First-principles data

Ca4MgTeS4 (Immm) by SevenNet-0 (machine-learned potential) -> formation energy -1.84 eV atom⁻¹
Ga2Pd7Sc (No. 139) by HSE06 -> theoretical band gap 0.00 eV
Rb4K8SbAsBi2 (No. 44) by vdW-DF2 -> theoretical band gap 0.00 eV
SrAg6As2 (P4/mmm) by optB88-vdW -> DOS near EF (about ±0.4 eV) 0.318 states/eV per atom